Simulation summary

Compound & Case & Theory & Remark & Result \\
\hline
a-GaZnO (Ga:Zn = 5:1) & Ga atom (with a share of the trapped electrons; neighbours O at 1.92, 1.95 and 2.04 Å; nearest metal Ga at 2.52 Å; 1.59 Å from the defect) at an O vacancy (charge 0; the missing O was bonded to 2 Ga and 1 Zn; nearest metals Ga at 1.2 Å, Ga at 1.6 Å, Zn at 2.5 Å, Ga at 3.1 Å and Ga at 3.3 Å) & HSE06 on r2SCAN geometries & such values missed their lab check; a learned potential made the glass & ⁷¹Ga quadrupole coupling C_Q (eQV_zz/h) -27.1 MHz; asymmetry parameter of the nuclear quadrupole interaction 0.47 \\
a-GaZnO (Ga:Zn = 2:1) & Ga atom (bonded to 5 O; 2.51 Å from the defect) at an O vacancy holding one H (charge +1; as H on metal; the missing O was bonded to 3 Ga; nearest metals Ga at 1.6 Å, Ga at 2.7 Å, Ga at 3.2 Å, Ga at 3.4 Å and Zn at 3.4 Å) & HSE06 on r2SCAN geometries & such values missed their lab check; a learned potential made the glass & ⁷¹Ga quadrupole coupling C_Q (eQV_zz/h) 24.9 MHz \\
amorphous InGaZnO_x (In/Ga/Zn molar ratio 1/4/1) & Ga atom (bonded to 4 O at 1.81 to 1.92 Å) (the higher in coupling of 2 such), quenched sample no. 7, free of defects & HSE06 on r2SCAN geometries & such values missed their lab check; a learned potential made the glass & ⁷¹Ga quadrupole coupling C_Q (eQV_zz/h) 16.2 MHz \\
a-InGaO (In:Ga = 1:5) & Ga atom (bonded to 4 O; 2.53 Å from the defect) at interstitial H (charge +1; as a hydroxyl; nearest metals Ga at 2.4 Å, Ga at 2.5 Å, Ga at 2.7 Å, Ga at 2.7 Å and In at 3.5 Å) & r²SCAN & such values missed their lab check; a learned potential made the glass; includes a lasting rearrangement of the glass & ⁷¹Ga quadrupole coupling C_Q (eQV_zz/h) -27.4 MHz; asymmetry parameter of the nuclear quadrupole interaction 0.72 \\
amorphous InGaZnO_x (In/Ga/Zn molar ratio 3/2/1) & Ga atom (bonded to 4 O; 2.73 Å from the defect) at interstitial H (charge +1; as a hydroxyl; nearest metals Ga at 2.4 Å, In at 2.6 Å, Ga at 2.7 Å, Ga at 3.1 Å and Ga at 3.2 Å) & r²SCAN & such values missed their lab check; a learned potential made the glass; includes a lasting rearrangement of the glass & ⁷¹Ga quadrupole coupling C_Q (eQV_zz/h) -11.6 MHz; asymmetry parameter of the nuclear quadrupole interaction 0.20 \\
a-InGaZnO$_{4}$ & Ga atom (bonded to 4 O; 2.90 Å from the defect) at an O vacancy with one H 2.7 Å away (charge -1; as H on metal; the missing O was bonded to 1 In and 2 Zn; the metals nearest to the vacant site are Zn at 1.2 Å, Zn at 1.8 Å, In at 2.3 Å, Ga at 2.9 Å and Ga at 2.9 Å) & LAK on r2SCAN geometries & such values missed their lab check; a learned potential made the glass; metals trap two of the electrons, and in HSE06 such forms are almost never as stable as charge +1 & ⁷¹Ga quadrupole coupling C_Q (eQV_zz/h) 13.8 MHz \\
amorphous InGaZnO_x (In/Ga/Zn molar ratio 1/2/1) & Ga atom (bonded to 5 O at 1.91 to 2.00 Å), quenched sample no. 8, free of defects & r²SCAN & such values missed their lab check; a learned potential made the glass & ⁷¹Ga quadrupole coupling C_Q (eQV_zz/h) 22.5 MHz; asymmetry parameter of the nuclear quadrupole interaction 0.18 \\
amorphous Ga-Zn oxide (Ga:Zn = 1:1) & Ga atom (bonded to 4 O; 3.34 Å from the defect) at an O vacancy (charge +2; the missing O was bonded to 2 Ga and 1 Zn; nearest metals Ga at 2.7 Å, Ga at 3.2 Å, Ga at 3.3 Å, Zn at 3.4 Å and Ga at 3.5 Å) & r²SCAN & such values missed their lab check; a learned potential made the glass; includes a lasting rearrangement of the glass & ⁷¹Ga quadrupole coupling C_Q (eQV_zz/h) 25.5 MHz; asymmetry parameter of the nuclear quadrupole interaction 0.58 \\